Formula; Space group; System; Method; Lattice thermal conductivity within one 100 nm grain (a) [W/(m K)]; Lattice thermal conductivity within one 100 nm grain (b) [W/(m K)]; Lattice thermal conductivity within one 100 nm grain (c) [W/(m K)]
BaMg3(CO3)4; R32; at 300 K; DFT-r2SCAN; 2.4; 2.4; 2.1
ZnGa2TeSe3; No. 1; temperature: 300 K; r2SCAN+rVV10; 3.6; 3.6; 4.3
ordered Ba0.25Ca0.75Te; No. 194; temperature: 300 K; r2SCAN+rVV10; 2.5; 2.5; 2.2
AgPt2Se3; No. 164; temperature: 600 K; DFT-r2SCAN; 1.1; 1.1; 0.30
La2Hf2O5S2; No. 139; temperature: 300 K; DFT-r2SCAN; 7.5; 7.5; 2.3
Cu4ZrTe4; No. 121; temperature: 300 K; r2SCAN+rVV10; 2.1; 2.1; 1.7
double perovskite La2ZnMnO6; -; temperature: 300 K; r2SCAN+U; 2.7; 2.4; 2.6
Cu2HgSnSeS3; No. 8; temperature: 300 K; DFT-r2SCAN; 1.2; 1.2; 0.95
Ag2P2O7; No. 15; temperature: 600 K; DFT-r2SCAN; 1.6; 1.0; 1.3
Na2SrMgBi2; No. 26; temperature: 300 K; r2SCAN+rVV10; 0.82; 0.43; 0.68
sodium iron trifluoride (NaFeF3); No. 63; temperature: 300 K; r2SCAN+U; 2.6; 1.6; 2.6
Ba2Zn2Bi2O; No. 194; temperature: 300 K; r2SCAN+rVV10; 2.0; 2.0; 1.7
BaMoSbO6; No. 149; temperature: 300 K; r2SCAN+U; 3.2; 3.2; 1.4
Sr2CaSe3; No. 164; temperature: 600 K; r2SCAN+rVV10; 3.4; 3.4; 3.1
RbDyZnTe3; Cmcm; at 300 K; r2SCAN+rVV10; 1.6; 0.33; 0.90
BaCu2F8; No. 5; temperature: 300 K; DFT-r2SCAN; 0.75; 0.60; 0.71
K3LuSb2; Ibam; at 300 K; r2SCAN+rVV10; 0.50; 0.47; 0.88
VSb(PO4)2; No. 11; temperature: 300 K; r2SCAN+U; 2.3; 2.9; 2.8
langasite-type barium tantalum gallium silicate; -; temperature: 600 K; DFT-r2SCAN; 1.3; 1.3; 1.7
MgSe; P63/m; at 300 K; r2SCAN+rVV10; 1.5; 1.5; 4.7
Rh2O3(II)-type diiron trioxide; -; temperature: 300 K; r2SCAN+U; 5.8; 6.1; 5.9
SrCuScS3; Cmcm; at 600 K; DFT-r2SCAN; 1.8; 0.81; 1.1
Ca5MgTe6; No. 12; temperature: 300 K; r2SCAN+rVV10; 2.8; 2.4; 2.8
Ca3Mg2Cu2P4; No. 164; temperature: 600 K; DFT-r2SCAN; 2.6; 2.6; 1.4
AsTe; P-1; at 300 K; r2SCAN+rVV10; 1.1; 0.55; 0.59
AgSbTeO6; P-31c; at 300 K; DFT-r2SCAN; 4.9; 4.9; 0.87
Ca2NbWO6; P21/c; at 300 K; r2SCAN+U; 3.9; 3.8; 3.8
MgAl2Te2Se2; No. 1; temperature: 300 K; r2SCAN+rVV10; 2.9; 3.1; 3.9
ordered Hf0.5Ti0.5O2; No. 18; temperature: 600 K; DFT-r2SCAN; 2.5; 3.1; 1.7
CaPO3; P21/c; at 600 K; DFT-r2SCAN; 2.4; 1.2; 1.9
EuCrTeO6; P-31c; at 600 K; DFT-r2SCAN; 3.7; 3.7; 2.7
ordered Hf0.5Zr0.5GeO4; No. 119; temperature: 300 K; DFT-r2SCAN; 7.1; 7.1; 7.8